Computed values

With r2SCAN+rVV10, we obtain for the (110) surface of Y5Sb4S (I4/m) (ending in YSb over Sb) an outer atoms move out from slab middle (Y) of -0.27 Å and an outer atoms move out from slab middle (Sb) of 0.16 Å.
With r2SCAN+rVV10, we obtain for a (0001) slab of tungsten molybdenum oxide (WMo<sub>2</sub>O<sub>8</sub>) (P-3m1) (top layer O, then Mo) an outer atoms move out from slab middle (O) of 0.00 Å.
Calculations on a (010) slab of gallium aluminum arsenide (GaAl<sub>2</sub>As<sub>3</sub>) (Cc) (top layer GaAlAs<sub>2</sub>, then Al<sub>2</sub>As<sub>2</sub>) with r²SCAN yield an outer atoms move out from slab middle (As) of 0.22 Å, an outer atoms move out from slab middle (Ga) of -0.47 Å and an outer atoms move out from slab middle (Al) of -0.48 Å.
With r2SCAN+rVV10, we obtain for a (130) slab of barium lanthanum telluride (BaLa<sub>2</sub>Te<sub>4</sub>) (Cmcm) (top layer BaTe, then 2 Te) an outer atoms move out from slab middle (Ba) of -0.30 Å and an outer atoms move out from slab middle (Te) of 0.34 Å.
Calculations on a (10-1) slab of strontium rhodium antimonide (SrRhSb) (P2<sub>1</sub>/c) (top layer Rh, then SrSb) with r2SCAN+rVV10 yield an outer atoms move out from slab middle (Rh) of -1.61 Å.
With r²SCAN, we obtain for a (10-11) slab of titanium copper antimonide (Ti<sub>5</sub>CuSb<sub>3</sub>) (P6<sub>3</sub>/mcm) (top layer half a plane of Ti<sub>2</sub>Cu, then Sb) an outer atoms move out from slab middle (Ti) of -0.39 Å and an outer atoms move out from slab middle (Cu) of -0.04 Å.
Calculations on a (010) slab of mercury tin selenide (HgSnSe) (Cmme) (top layer half a plane of Hg, then SnSe) with r2SCAN+rVV10 yield an outer atoms move out from slab middle (Hg) of -0.10 Å.
Calculations on a (010) slab of Ba<sub>5</sub>TeSe<sub>4</sub> (Immm) (top layer Ba<sub>5</sub>TeSe<sub>4</sub>, then Ba<sub>5</sub>TeSe<sub>4</sub>) with r2SCAN+rVV10 yield an outer atoms move out from slab middle (Se) of -0.09 Å and an outer atoms move out from slab middle (Te) of 0.19 Å.